Computed values

Sn on Ga's site next to Sn on Ga's site in zinc-blende GaAs (space group F-43m) was studied in hybrid DFT (HSE06), where its binding energy (positive if they attract) (Fermi level at the valence band's top) equals -0.29 eV, its binding energy (positive if they attract) (Fermi level at mid-gap) equals -0.29 eV, its binding energy (positive if they attract) (Fermi level at the conduction band's bottom) equals -0.29 eV and its binding energy (positive if they attract) (between neutral defects) equals -0.29 eV.
The (01-12) surface plane of rhombohedral Ca3CoRhO6 (space group R-3c) (terminated by O over CaCo and, on the other side, terminated by O over Ca) was studied in DFT (r2SCAN), where its mean surface energy equals 1.14 J/m² and its mean tensile surface stress averaged over directions equals 1.0 N/m.
Within DFT (r2SCAN), a random mixed crystal of Co1.5Rh0.5Si (space group Pnma) is found to have a volume of 11.3 Å³/atom.
Within r2SCAN with HSE06 band edges, a Se antisite on the P site (Se_P) in tetragonal CuAl3P2Se2 (space group P-4m2) (in the growth that favours it most) is found to have a formation energy with Fermi level in mid gap of 0.66 eV.
Within DFT (r2SCAN), the (001) surface plane of orthorhombic NbFe6Al5 (space group Immm) (terminated by Fe2Al2 over NbFe2Al) is found to have a surface energy of 1.76 J/m2.
A H interstitial defect (H_i) in trigonal InGa3N4 (space group P3m1) (in the growth that favours it most) was studied in r2SCAN with HSE06 band edges, where its formation energy with Fermi level in mid gap equals 0.97 eV.
The (0001) surface plane of trigonal ScZr2N3 (space group P-3m1) (terminated by a half layer of Sc over N) was studied in DFT (r2SCAN), where its outer atoms move out from slab middle (Sc) equals -0.24 Å.
N on Te's site in Ag2GeTeS2 (space group Imm2) was studied in hybrid DFT (HSE06), where its transition level above valence band (0/-1) equals 0.04 eV and its transition level below conduction band (0/-1) equals 0.95 eV.
Within r2SCAN+U, orthorhombic Ca2MnAlO5 (space group Ima2) is found to have a nearest neighbours (Al–O) of 1.74 Å, a nearest neighbours (Mn–O) of 1.92 Å and a nearest neighbours (Ca–O) of 2.29 Å.
The (110) surface of In7AlSb8 (space group F-43m) (ending in In4Sb4 over In3AlSb4, from the bulk band edges) was studied in hybrid DFT (HSE06), where its ionization potential equals 4.86 eV.
The (100) surface plane of monoclinic Sc2Nb (space group C2/m) (terminated by ScNb over Sc) was studied in DFT (r2SCAN), where its surface energy equals 1.76 J/m2.
Within r2SCAN+rVV10, the (001) surface plane of orthorhombic KCdCl3 (space group Pnma) (terminated by Cl over Cd, from the bulk band edges) is found to have an electron affinity of 3.91 eV.
Within hybrid DFT (HSE06), the Mg–O complex (Mg_Si–O_N) in beta-Si3N4 is found to have a binding energy (positive if they attract) (Fermi level at the valence band's top) of 1.24 eV and a binding energy (positive if they attract) (Fermi level at mid-gap) of 2.61 eV.
Within DFT (r2SCAN), a random mixed crystal of YPd0.238Ni0.762Al (space group P-62m) is found to have a volume of 18.5 Å³/atom.
Within hybrid DFT (HSE06), the As vacancy (V_As) in monoclinic Zn2Si2AsP3 (space group C2) is found to have a transition level above valence band (+1/0) of 0.69 eV, a transition level below conduction band (+1/0) of 1.21 eV, a transition level above valence band (0/-1) of 1.15 eV and a transition level below conduction band (0/-1) of 0.75 eV.
Within PBE0, the Y–vacancy complex (Y_La–V_O) in A-type La2O3 is found to have a transition level above valence band (+2/+1) of 4.32 eV, a transition level above valence band (+1/0) of 4.54 eV and a transition level above valence band (0/-2) of 5.49 eV.
Within r2SCAN with HSE06 band edges, the O vacancy (V_O) in triclinic Bi3TaO7 (space group P-1) (site 2i at 0.47 0.38 0.69, in the growth that favours it most) is found to have a formation energy with Fermi level at valence band top (charge +2) of -3.09 eV, a formation energy with Fermi level at valence band top (charge +1) of -0.61 eV, a formation energy with Fermi level at valence band top (charge 0) of 1.44 eV, a formation energy with Fermi level at valence band top (charge -1) of 4.24 eV and a formation energy with Fermi level at valence band top (charge -2) of 7.04 eV.
Within r2SCAN with HSE06 band edges, the In vacancy (V_In) in triclinic In2O(PO4) (space group P-1) (site 2i at 0.07 0.29 0.01, in the growth that favours it most) (remark: further charges may be stable) is found to have a formation energy with Fermi level at valence band top (charge +1) of 2.50 eV, a formation energy with Fermi level at valence band top (charge 0) of 3.43 eV, a formation energy with Fermi level at valence band top (charge -1) of 4.82 eV, a formation energy with Fermi level at valence band top (charge -2) of 7.12 eV and a formation energy with Fermi level at valence band top (charge -3) of 9.65 eV.
The S vacancy (V_S) in tetragonal ZnGa2S4 (space group P-42m) was studied in r2SCAN with HSE06 band edges, where its transition level above valence band (+2/0) equals 1.19 eV, its transition level below conduction band (+2/0) equals 1.98 eV, its transition level above valence band (0/-1) equals 2.69 eV, its transition level below conduction band (0/-1) equals 0.48 eV, its transition level above valence band (-1/-2) equals 2.72 eV and its transition level below conduction band (-1/-2) equals 0.46 eV.
The Mg–H complex (Mg_Ga–H_i) in GaP was studied in hybrid DFT (HSE06), where its transition level above valence band (0/-2) equals 1.78 eV and its transition level below conduction band (0/-2) equals 0.45 eV.
A Sm-for-Ga substitution (Sm_Ga) in rhombohedral Ga3O3(PO4) (space group R3m) was studied in hybrid DFT (HSE06) (remark: further charges may be stable; 4f levels left out), where its transition level above valence band (+2/0) equals 1.22 eV and its transition level below conduction band (+2/0) equals 4.21 eV.
Within hybrid DFT (HSE06), a random mixed crystal of ZrO1.25S0.75 (space group P2_1/c) (remark: The cell didn't keep the structure that is given, since its atoms moved up to 1.4 Å from their sites, so its values are those of a distorted form) is found to have a computed band gap with spin-orbit coupling of 2.54 eV.
Within r2SCAN with HSE06 band edges, a Si-for-Sb substitution (Si_Sb) in monoclinic InSbO4 (space group P2_1/c) (remark: further charges may be stable) is found to have a transition level above valence band (0/-1) of 1.32 eV and a transition level below conduction band (0/-1) of 1.41 eV.
Within r2SCAN+rVV10, tetragonal SbF3 (space group P4/nmm) is found to have a layer electron affinity of 2.69 eV, a layer thickness between outermost nuclei of 3.11 Å, a layer strain when freed of -0.2 %, a layer spacing in the crystal of 4.98 Å and a shortest contact between layers of 3.08 Å.
Within hybrid DFT (HSE06), a Cl-for-O substitution (Cl_O) in fergusonite TbTaO4 (site 8f at 0.16 0.29 0.66) (remark: further charges may be stable; 4f levels left out) is found to have a transition level above valence band (+1/-1) of 4.49 eV and a transition level below conduction band (+1/-1) of 1.21 eV.
Within DFT (r2SCAN), the (10-17) surface of TmFe2O4 (space group R-3m) (ending in O over half a plane of Fe and O) is found to have an outer atoms move out from slab middle (O) of -0.43 Å.
The Hf–Ti complex (Hf_In–Ti_In) in bixbyite In2O3 was studied in hybrid DFT (HSE06) (remark: shallow levels aren't counted), where its only stable charge equals 2 e.
The Tb vacancy (V_Tb) in rhombohedral Tb7RhI12 (space group R-3) (site 3a at 0 0 0, in the growth that favours it most) was studied in r2SCAN+rVV10 with HSE06 band edges (remark: further charges may be stable), where its formation energy with Fermi level at valence band top (charge -1) equals 0.38 eV.
The F–F complex (F_O–F_O) in monoclinic ZrO2 was studied in PBE0, where its binding energy (positive if they attract) (F_O(+1) + F_O(+1) → F_O–F_O(+2)) equals -0.17 eV, its binding energy (positive if they attract) (F_O(0) + F_O(+1) → F_O–F_O(+1)) equals 0.09 eV and its binding energy (positive if they attract) (F_O(0) + F_O(0) → F_O–F_O(0)) equals 0.14 eV.
Within DFT (r2SCAN), the (101) surface plane of tetragonal BaAgSeF (space group P4/nmm) (terminated by Se over AgF, from the bulk band edges) is found to have an ionization potential of 4.98 eV.
N vacancy in YSi3N5 (space group P212121) (site 4a at 0.18 0.7 0.7) was studied in r2SCAN with HSE06 band edges (remark: further charges may be stable), where its emission width at 300 K (electron capture at charge +3) equals 0.86 eV.
Within DFT (r2SCAN), the (10-3) surface plane of triclinic Sr13Rh2 (space group P-1) (terminated by Sr over Sr11Rh2) is found to have a work function of 2.59 eV.